DFT results

According to r2SCAN, monoclinic Y5ScN6 (space group C2/m, No. 12) (remark: doubtful) has an average electron effective mass of 0.21 m₀.
According to LDA, Ti6C2O (space group P42/mnm) has a DOS near E_F (about ±0.4 eV) of 0.596 states/eV per atom.
At the HSE06 level, the neutral C vacancy (next to 5 Hf and 1 Zr) in tetragonal ordered Hf0.75Zr0.25C (space group P4/mmm, No. 123) (supercell size: 32 atoms) shows a DOS near E_F (about ±0.4 eV) of 0.144 states/eV per atom.
According to vdW-DF-cx, a C atom occupying an O lattice site (site 1 of 3) in orthorhombic Ta2O5 (space group Cmmm, No. 65) (1 out of 20) has a cell spin magnetic moment of 2 μ_B and a largest local spin magnetic moment μ_spin of 1.395 μ_B.
At the HSE06 level, tetragonal Mg2LaPt2(100) (space group I4/mmm, No. 139) (4.1 Å thick film) shows a calculated E_gap of 0.0 eV.
According to r2SCAN, triclinic PdGaF6 (space group P-1, No. 2) has a calculated E_gap of 0.0 eV.
According to AM05, the neutral As vacancy in orthorhombic HfRhAs (space group Pnma, No. 62) (24 atoms per supercell, pure elements as reference) (remark: doubtful: it includes the strain energy of another functional's geometry) has a formation energy E_f of 3.7 eV.
At the LDA level, orthorhombic ScGe2 (space group Cmcm, No. 63) (remark: doubtful) shows a DOS near E_F (about ±0.4 eV) of 0.416 states/eV per atom.
At the r2SCAN+D3(BJ) level, the (100) surface of Cs4RuO4 (space group I4/m) (17.0 Å film) (remark: not the ground state; doubtful: it includes the strain energy of another functional's geometry) shows a surface energy per unit area of 0.5 J/m2.
According to vdW-DF2, monoclinic Sc2Fe3RuC2P2 (space group Cm, No. 8) has a DOS near E_F (about ±0.4 eV) of 0.558 states/eV per atom.
At the PET-MAD-S 1.6 (machine-learned potential) level, TiRh2Al (space group I4/mmm) shows a volume per atom of 14 Å³/atom.
At the HSE06 level, trigonal Ba3LaSn2O9 (space group P-3m1, No. 164) shows a DOS near E_F (about ±0.4 eV) of 0.621 states/eV per atom.